{"formula": "cubic Fe-Pd compound FePd7", "sg": "#225", "xc": "LDA", "remark": "without LO-TO splitting", "maximum zone-center phonon frequency (no LO-TO splitting) [cm-1]": 258}
{"formula": "tetragonal Ta2RuGe2 (tantalum ruthenium germanide)", "sg": "#127", "xc": "PET-OMat-S (machine-learned potential)", "remark": "without LO-TO splitting", "maximum zone-center phonon frequency (no LO-TO splitting) [cm-1]": 315}